With r2SCAN, we obtain for Ca2PtZn intermetallic in Amm2 an E_form of -0.70 eV atom⁻¹. With r2SCAN+U, we obtain for Ca2Cu3Mn3O12 in P-1 an E_form of -1.78 eV atom⁻¹. With r2SCAN, we obtain for Ti4Nb5Cu intermetallic in R-3m a total magnetic moment per atom of 0.00 μ_B/atom. With HSE06, we obtain for Ruddlesden–Popper Cs2PbI2Cl2 a mean atomic volume of 45.1 Å³/atom. With r2SCAN+D4, we obtain for PH2Cl2 in R3m a total magnetic moment per atom of 0.00 μ_B/atom. Calculations on zinc palladium oxide (ZnPd2O4) in I4_1/amd with r2SCAN yield a total magnetic moment per atom of 0.00 μ_B/atom. Calculations on ordered Na0.5Li0.5CoO2 in P6_3/mmc with r2SCAN+rVV10 yield a bulk modulus of 166 GPa. Calculations on silver iodide (AgI) in Fm-3m with DD-RSH-CAM with spin-orbit coupling yield a calculated lowest direct band-to-band transition energy minus band gap in DD-RSH-CAM of 1.31 eV. Calculations on NaZrAsSe in R3m with HSE06 yield a calculated energy gap of 0.84 eV. Calculations on magnesium vanadium oxide (Mg4VO5) in Immm with r2SCAN yield a total magnetic moment per atom of 0.00 μ_B/atom. Calculations on rubidium sodium cadmium selenide (RbNaCdSe2) in P3m1 with r2SCAN yield a total magnetic moment per atom of 0.00 μ_B/atom. With PBEsol, we obtain for Fe2VAl intermetallic in Fm-3m an E_form of -0.45 eV atom⁻¹. Calculations on Cs2FeO(PO4) in Cc (transition: Néel) with r2SCAN+U fit to orders yield a Weiss temperature θ from a fit to spin-configuration energies of -891 K, a magnon bandwidth from energy mapping of 87 meV and a spin-wave velocity (total-energy mapping) of 40.9 km/s. With the RPA on the volume (on PBEsol's orbitals), we obtain for radium barium telluride (RaBaTe4) in I422 a V_0 (RPA) of 39.79 Å³/atom. Calculations on ZnInTe2Br in I-42d with r2SCAN+rVV10 yield a mass density of 5.32 g/cm3, an energy above the convex hull of competing phases of -2 meV/atom and a cohesion energy of 2.80 eV atom⁻¹. With r2SCAN+U, we obtain for MnSbO2F4 in P1 a highest magnetic moment on any atom of 3.25 μB, a μ_0M_s of 0.00 T and an energetic preference for ferromagnetism over the lowest-lying alternative ordering of -4 meV per magnetic atom. Calculations on BaFe2Se3 in Amm2 with r2SCAN yield an E_form of -1.09 eV atom⁻¹. Calculations on Ti2RhIrBi2 intermetallic in P-4m2 with r2SCAN+D4 yield an E_form of -0.58 eV atom⁻¹. With r2SCAN+rVV10, we obtain for manganese vanadium sulfide (MnV2S4) in Fdd2 a mass density of 4.01 g/cm3, a cohesion energy of 4.82 eV atom⁻¹ and a density of states at the Fermi energy of 0.425 per eV per atom. Calculations on LiYGa intermetallic in Immm with PBE yield a total magnetic moment per atom of 0.00 μ_B/atom. Calculations on ZnSO4 in I-4 with an optimally tuned hybrid (PBE-based) yield an optimally tuned short-range exact-exchange fraction of 36.3 % and a quadratic spread of the Wannier function used to tune the functional of 1.27 Å². With r2SCAN, we obtain for VMnSb2 in P-3m1 (remark: the magnetic order is undecided) a highest magnetic moment on any atom of 3.71 μB and a Fermi-level spin polarization magnitude of 4 %. With r2SCAN+rVV10, we obtain for TlRh2SbO6 in P6_3/m a total magnetic moment per atom of 0.00 μ_B/atom. With r2SCAN+rVV10, we obtain for potassium magnesium zinc arsenide (KMg2Zn2As3) in R-3m a mass density of 4.00 g/cm3, an energy above the convex hull of competing phases of -27 meV/atom and a cohesion energy of 2.77 eV atom⁻¹. Calculations on Zr3Be5Zn intermetallic in P-62m with r2SCAN yield a degree of current spin polarization (negative when minority-spin dominated) of 0.0 %. With r2SCAN+U, we obtain for potassium chromium vanadium fluoride (KCrVF6) in I-4m2 a highest magnetic moment on any atom of 3.08 μB, a μ_0M_s of 0.00 T and an energetic preference for ferromagnetism over the lowest-lying alternative ordering of -14.5 meV per magnetic atom. With HSE06, we obtain for Cs2LiLuI6 in Fm-3m a calculated energy gap of 4.32 eV. Calculations on Cs2KCuF6 in Fm-3m with HSE06 yield a calculated lowest direct bandgap of 4.32 eV. With r2SCAN+rVV10, we obtain for CsMnSbSe3 in Cmc2_1 a mass density of 4.94 g/cm3, an energy above the convex hull of competing phases of 37 meV/atom and a cohesion energy of 3.38 eV atom⁻¹. With r2SCAN+rVV10, we obtain for CsCr2F6 in P212121 an E_form of -3.06 eV atom⁻¹. With r2SCAN, we obtain for potassium calcium tin iodide (K2CaSnI6) in P2_1/m a total magnetic moment per atom of 0.00 μ_B/atom. With r2SCAN+U, we obtain for cesium lithium manganese oxide (CsLiMnO3) in Pmma an E_form of -1.94 eV atom⁻¹.